r2SCAN+rVV10 gives a Cl atom (bonded to Cl) of intact adsorbed Cl2 on hydroxylated wurtzite ZnO(0001) (5.6 bridging OH/nm²) (surface coverage 0.92 nm⁻²) (remark: the slab has an unscreened polarization field; partly dissociated, with a bond stretched by over 18%; at best metastable, as a reacted form is lower; a bond of the surface opens) a d(Cl–Cl) of 2.38 angstrom and a height along the surface normal, measured from the adsorbate-free slab's topmost heavy atom of 1.2 angstrom.
r2SCAN+rVV10 gives a Cl atom (bonded to Cl) of intact adsorbed Cl2 on fluorinated monoclinic HfO2(001), with 7.6 bridging F per nm² (coverage 0.95 per nm²) (remark: one of several forms of this termination; the surface is metastable, as it has a lower form) a d(Cl–Cl) of 2.02 angstrom and a height along the surface normal, measured from the adsorbate-free slab's topmost heavy atom of 2.5 angstrom.